Calculated properties

HSE03 run on Au1 In2 Sc3 [P4/mmm], Zn_In defect, site fraction 1/8 finished: DOS within ~0.4 eV of E_F = 0.590 states/eV per atom
r2SCAN+SOC run on Ca4 In3 [R-3] finished: DOS within ~0.4 eV of E_F = 0.474 states/eV per atom
HSE06 hybrid DFT run on Bi3 Sb1 Y4 [P2/c], V_Y× defect (next to 4 Bi and 2 Sb), 32-atom host supercell finished: DOS within ~0.4 eV of E_F = 0.256 states/eV per atom
r2SCAN+SOC run on La4Pt [I4/m], neutral La interstitial, 25-atom cell finished: DOS within ~0.4 eV of E_F = 1.145 states/eV per atom
r2SCAN meta-GGA run on Al1 C1 La1 Y2 [P2/m], Ba_La defect, site fraction 1/6 finished: DOS within ~0.4 eV of E_F = 0.543 states/eV per atom
r2SCAN meta-GGA run on SrAg4In8 [C2/m], neutral In vacancy (14-fold site), 26-atom cell finished: DOS within ~0.4 eV of E_F = 0.330 states/eV per atom
r2SCAN meta-GGA run on Au1 In1 N2 Ti4 [P-6m2] finished: DOS within ~0.4 eV of E_F = 0.495 states/eV per atom
DFT (PBEsol) run on AgCu5P [P4/mmm], neutral Ag vacancy, 28-atom cell finished: DOS within ~0.4 eV of E_F = 0.362 states/eV per atom
AM05 run on ZnVO3 [Pnma] finished: DOS within ~0.4 eV of E_F = 0.443 states/eV per atom, spin polarization ratio near the Fermi energy = 83.99 %, largest atomic spin magnetic moment = 0.991 μB
DFT-LDA run on Fe3Pt4Cu [P4/mmm] finished: DOS within ~0.4 eV of E_F = 0.802 states/eV per atom, spin polarization ratio near the Fermi energy = -20.31 %, largest atomic spin magnetic moment = 2.837 μB
r2SCAN+SOC run on A15 V3Pd [Pm-3n], Nb_Pd defect, site fraction 1/8 finished: DOS within ~0.4 eV of E_F = 1.158 states/eV per atom
OFR2 run on Mg1 Rh2 Si1 [P4/mmm], Rh_Mg× defect, 32-atom host supercell finished: DOS within ~0.4 eV of E_F = 0.385 states/eV per atom